- cubic diamond (carbon), (1 1 0) surface plane, 6.3 Å film, hydrogen-capped: DFT-PBE electron affinity (EA) 1.04 eV
- SnGeBi4Te8 (#12), free-standing 2D crystal, 1 layer: HSE06@PBE calculated bandgap 1.04 eV